Calculated properties

| Compound | System | Functional | Remark | Binding energy of the W 4f7/2 photoemission line (zero at the Fermi level, calibrated using one measured line) [eV] | EB(W 4f7/2) − EB(substrate W 4f7/2) [eV] |
|---|---|---|---|---|---|
| bare W(110) | surface W atom (bonded to 10 W, and to Si of the adsorbate; 0.1 Å above the adsorbate-free surface's top heavy atom; one of 3 alike) beside reacted SiCl2 (split into ClSi (on W) and Cl (on W)), coverage 0.88 per nm² | RPBE ΔSCF on r²SCAN+rVV10 geometries | its lab check passed, but had no case like this; other products may be lower | 31.24 | -0.15 |